DFT results

Calculations on the (001) face of N1 Zr4 (Cmce) (top layer half a plane of N, then Zr) with r²SCAN yield an outward relaxation of surface N atoms relative to the slab center of -0.38 angstrom.
Calculations on the (021) face of C6H4AgN5 (P-1) (top layer 2 H (out of AgCNH2), then C2N (out of C3N2H), half a plane of N, half a plane of C, half a plane of N, CNH (out of C3N2H), AgCN (out of AgCNH2) and H) with r²SCAN+rVV10 yield an outward relaxation of surface H atoms relative to the slab center of 0.12 angstrom.
With r²SCAN, we obtain for the (101) face of Au1 Nb1 Pd6 (P4/mmm) (top layer half a plane of PdAu, then 2 Pd) an outward relaxation of surface Au atoms relative to the slab center of -0.14 angstrom and an outward relaxation of surface Pd atoms relative to the slab center of -0.10 angstrom.
Calculations on the (10-1) face of Pt1 Sn1 Y2 (P2_1/m) (top layer Sn, then Y) with r²SCAN yield an outward relaxation of surface Sn atoms relative to the slab center of 0.01 angstrom.
With r²SCAN, we obtain for the (0001) face of Nb4 S8 Ti1 (P6_3/mmc) (top layer half a plane of Ti, then 4 S) an outward relaxation of surface Ti atoms relative to the slab center of -0.14 angstrom.
With r²SCAN, we obtain for the (001) surface of Li2O2 (C2/m) (ending in Li over O) an outward relaxation of surface Li atoms relative to the slab center of -0.06 angstrom.
With r²SCAN, we obtain for the (0001) face of O6 Pd1 Sr1 Te1 (P312) (top layer half a plane of Sr, then 3 O) an outward relaxation of surface Sr atoms relative to the slab center of -0.46 angstrom.
With r²SCAN, we obtain for the (40-1) face of Ni1 S4 V2 (C2/m) (top layer S, then V) an outward relaxation of surface S atoms relative to the slab center of 0.01 angstrom.
With r²SCAN, we obtain for the (110) face of Ge1 Mg3 N1 (Pm-3m) (top layer half a plane of Mg, then MgGeN) an outward relaxation of surface Mg atoms relative to the slab center of -0.44 angstrom.
Calculations on the (001) face of Ca1 Cu2 P2 (I4/mmm) (top layer half a plane of Ca, then P) with r²SCAN yield an outward relaxation of surface Ca atoms relative to the slab center of -0.25 angstrom.
With r²SCAN, we obtain for the (100) face of Ge3 Se4 (C2/m) (top layer half a plane of Ge, then 2 Se) an outward relaxation of surface Ge atoms relative to the slab center of -0.02 angstrom.
Calculations on the (001) surface of CaGa2O4 (P21/c) (ending in 2 O over O, O, Ga, Ga, CaGa and Ga) with r²SCAN yield an outward relaxation of surface O atoms relative to the slab center of -0.15 angstrom.
With r²SCAN+rVV10, we obtain for the (10-10) face of magnesium bromide (P-3m1) (top layer Br, then Mg) an outward relaxation of surface Br atoms relative to the slab center of 0.22 angstrom.
With r²SCAN, we obtain for the (100) face of CsCl-type LiHg (top layer half a plane of Li, then Hg) an outward relaxation of surface Li atoms relative to the slab center of -0.28 angstrom.
With r²SCAN, we obtain for the (0001) face of Ag2 Al7 Ca2 La1 (R-3m) (top layer half a plane of Al, then Ca) an outward relaxation of surface Al atoms relative to the slab center of -0.16 angstrom.
With r²SCAN+rVV10, we obtain for the (10-11) face of potassium phosphide (P6_3/mmc) (top layer K, then 2 K) an outward relaxation of surface K atoms relative to the slab center of -0.18 angstrom.
Calculations on the (100) face of F1 Ni1 Sb1 (Pmmn) (top layer F1 Ni1 Sb1, then F1 Ni1 Sb1) with r²SCAN yield an outward relaxation of surface Ni atoms relative to the slab center of -0.91 angstrom, an outward relaxation of surface Sb atoms relative to the slab center of 0.03 angstrom and an outward relaxation of surface F atoms relative to the slab center of 0.58 angstrom.
With r²SCAN, we obtain for the (101) face of Fe1 P1 Zr1 (Pnma) (top layer ZrP, then Zr) an outward relaxation of surface Zr atoms relative to the slab center of -0.12 angstrom and an outward relaxation of surface P atoms relative to the slab center of 0.06 angstrom.
Calculations on the (10-10) surface of ZrPt3Al2 (P63/mmc) (ending in half a plane of ZrPt over PtAl) with r²SCAN yield an outward relaxation of surface Zr atoms relative to the slab center of -0.27 angstrom and an outward relaxation of surface Pt atoms relative to the slab center of -0.26 angstrom.
With r²SCAN, we obtain for the (110) face of gallium monoxide (Imm2) (top layer O, then Ga) an outward relaxation of surface O atoms relative to the slab center of -0.05 angstrom.
With r²SCAN, we obtain for the (001) face of B2 H2 In2 K2 O18 P4 (P-1) (top layer O, then K) an outward relaxation of surface O atoms relative to the slab center of 0.06 angstrom.
Calculations on the (101) surface of CuPdRhS4 (Imma) (ending in half a plane of Rh over Cu) with r²SCAN yield an outward relaxation of surface Rh atoms relative to the slab center of -0.23 angstrom.
With r²SCAN, we obtain for the (100) surface of In2O3 (Pbcn) (ending in O over In) an outward relaxation of surface O atoms relative to the slab center of -0.06 angstrom.
With r²SCAN, we obtain for the (001) face of Ba3 O6 Sb2 (P-1) (top layer Ba, then Sb) an outward relaxation of surface Ba atoms relative to the slab center of -0.25 angstrom.
With r²SCAN, we obtain for the (111) face of Ba1 Zn13 (Fm-3c) (top layer half a plane of Ba, then 3 Zn) an outward relaxation of surface Ba atoms relative to the slab center of 0.02 angstrom.
With r²SCAN, we obtain for the (10-10) surface of LaIr3Ge2 (P6/mmm) (ending in half a plane of Ir over Ge) an outward relaxation of surface Ir atoms relative to the slab center of -0.40 angstrom.
With r²SCAN, we obtain for the (001) surface of Zr4CuO2 (Cmcm) (ending in half a plane of Zr over O) an outward relaxation of surface Zr atoms relative to the slab center of -0.31 angstrom.
Calculations on the (100) face of Ga1 Pd1 Y2 (P2_1/m) (top layer Ga, then Y) with r²SCAN yield an outward relaxation of surface Ga atoms relative to the slab center of -0.19 angstrom.
With r²SCAN, we obtain for the (100) face of Al2 Sc1 Y1 (P4/mmm) (top layer half a plane of Al, then YSc) an outward relaxation of surface Al atoms relative to the slab center of -0.20 angstrom.
With r²SCAN, we obtain for the (1-11) face of Cu1 O8 Sc1 W2 (P-1) (top layer O, then O and O) an outward relaxation of surface O atoms relative to the slab center of 0.29 angstrom.
With r²SCAN, we obtain for the (10-11) face of La1 Mg2 (P6_3/mmc) (top layer half a plane of Mg, then 2 Mg) an outward relaxation of surface Mg atoms relative to the slab center of -0.22 angstrom.
With r²SCAN, we obtain for the (103) face of Al2 Mg1 (I4_1/amd) (top layer Al2 Mg1, then Al2 Mg1, pattern: 1 of 2 that end so) an outward relaxation of surface Al atoms relative to the slab center of -0.16 angstrom and an outward relaxation of surface Mg atoms relative to the slab center of -0.06 angstrom.